DFT results

orthorhombic Bi$_2$TeO$_6$ in Cmce by r2SCAN => crystal density 8.81 g cm⁻³, energy relative to competing phases 8 meV/atom, cohesive energy 3.91 eV atom⁻¹
rhombohedral Al$_2$Pd in R3, spin polarization neglected by r2SCAN => crystal density 5.48 g cm⁻³, cohesive energy 4.42 eV atom⁻¹, electronic DOS g(E$_F$) 0.19 per eV per atom
tetragonal RuBi$_{14}$O$_{24}$ in I$\bar{4}$ by r2SCAN => crystal density 8.46 g cm⁻³, energy relative to competing phases 17 meV/atom, cohesive energy 3.97 eV atom⁻¹
Hf6Pb3C4 in P63/mmc by PBEsol => crystal density 13.00 g cm⁻³, energy relative to competing phases 39 meV/atom, electronic DOS g(E$_F$) 0.42 per eV per atom
orthorhombic In$_2$Sr$_3$BaO$_6$Cl$_2$ in Cmm2 by r2SCAN+rVV10 => crystal density 5.37 g cm⁻³, energy relative to competing phases 24 meV/atom, cohesive energy 5.02 eV atom⁻¹
rhombohedral BiTiP$_3$O$_{12}$ in R$\bar{3}$ by r2SCAN+U+rVV10 => crystal density 3.94 g cm⁻³, energy relative to competing phases 87 meV/atom
Dy9Y6H4O15F11 in Cm by r2SCAN => crystal density 7.02 g cm⁻³, energy relative to competing phases 11 meV/atom
Zr4O2N3 in P63/mmc by r2SCAN => crystal density 6.53 g cm⁻³, cohesive energy 7.11 eV atom⁻¹, electronic DOS g(E$_F$) 0.216 per eV per atom